{"formula": "freestanding HfO2 membrane with (001) faces and 6 cation layers, derived from the monoclinic P21/c polymorph", "case": "2×1 cell with bare faces: 2 Sc substituted for Hf, 1 V_O, 53 Å² cell, dopant layer = 2nd cation layer from the surface", "xc": "PBEsol on r2SCAN+rVV10 geometries", "remark": "the same calculation in r2SCAN+rVV10 missed its lab check", "segregation energy relative to the film centre, negative if favourable [eV per Sc]": -0.114}
{"formula": "6-cation-layer rutile (P42/mnm) GeO2(110) slab in vacuum", "case": "(2×1) slab cell, clean, 2 Sc-for-Ge substitution and 1 V_O per 36 Å² surface unit cell, dopants in the surface cation plane", "xc": "one-shot HSE06 on r2SCAN+rVV10 orbitals and geometries", "remark": "the same calculation in r2SCAN+rVV10 missed its lab check", "segregation energy relative to the film centre, negative if favourable [eV per Sc]": -1.283}